Task: estimate the r2SCAN result for rhombohedral Au1 Te2 Y1 (R3m).
Answer: mean magnitude of the group velocity on the Fermi surface 1.984 10⁵ m/s